Simulation summary

TiSi in Pnma, Cr migration by the vacancy mechanism, on Ti's site, paired with a vacancy of Ti, axes b < c < a by optB86b-vdW on r²SCAN geometries => Cr magnetic moment at the saddle point 1.34 Bohr magnetons